* Mn5Co [P-62m]: DFT-r2SCAN cell volume per atom 10.3 Å^3/atom
* Cd2 Hg1 S2 Se1 [Imm2, orthorhombic]: Stillinger-Weber (force field) cell volume per atom 25.9 Å^3/atom